Simulation summary

Formula, Symmetry, Method, Result
Y4Ag3Al, "Pmm2, no. 25", r2SCAN, computed band gap Eg 0.00 eV
Cu2Au5Si, Cmcm, r2SCAN, Cu 3d orbital occupancy per atom 9.8; band center ε_3d − EF of occupied Cu states -3.14 eV; Au 5d orbital occupancy per atom 9.7; band center ε_5d − EF of occupied Au states -4.76 eV; Si 3p orbital occupancy per atom 3.3; band center ε_3p − EF of occupied Si states -4.71 eV
La2FeAgC, "P4/mmm, no. 123", r2SCAN, silver electric field gradient (Vzz) -1.11 ×10²¹ V/m²; quadrupole asymmetry parameter for silver 0.00; carbon electric field gradient (Vzz) -2.22 ×10²¹ V/m²; quadrupole asymmetry parameter for carbon 0.00
Ca3PtZn3, "C2/m, no. 12", r2SCAN, absorptive part of the interband relative permittivity at 3 eV 5.8; absorptive part of the interband relative permittivity at 5 eV 3.6
Sc3IrPd2, "P4/mmm, no. 123", r2SCAN, volume 17.4 Å3/atom
Y8GaTe4S3, "R-3m, no. 166", r2SCAN+rVV10, real part of the dielectric function at 633 nm -0.66; absorptive part ε2 of the complex permittivity for 633 nm light 8.5
Na2TlVCl6, P1, HSE06, computed band gap Eg 2.62 eV
Na7Ga2P5, P21/m, r2SCAN, electron effective mass along [010] 0.21 m_0; effective mass of electrons in the [10−1] direction 0.87 m_0; electron m* at 3° relative to [101] 2.4 m_0
Ta3Au4, "I4/mmm, no. 139", r2SCAN, real part of the dielectric function at 633 nm 5.0; absorptive part ε2 of the complex permittivity for 633 nm light 20
Ba4Nb2TeO12, "R3m, no. 160", r2SCAN, B/G ratio 1.92; longitudinal wave velocity 5.38 km s⁻¹; sound velocity vT (shear mode) 2.98 km s⁻¹; average speed of sound 3.32 km s⁻¹; Debye temp. 406 K; minimum lattice thermal conductivity 1.1 W m⁻¹ K⁻¹
InPaI6, "C2/m, no. 12", r2SCAN+SOC, valence-band spin splitting 0.00 meV; k-linear spin-splitting coefficient of the valence band 0.00 eV Å; spin splitting of the conduction band 0.00 meV; coefficient α of the linear-in-k spin splitting in the conduction band 0.00 eV Å
C10H10Cd2N4O10, "P21/c, no. 14", r2SCAN+rVV10, hole DOS effective mass 17 m_0; effective density of states at the valence band edge at 300 K 1.7e+21 per cm³; splitting of the top two valence bands 0.00 eV